Li2O in #136, (1 1 0)-oriented surface, film 9.1 angstroms in thickness | optB88-vdW | calculated smallest direct gap 2.266 eV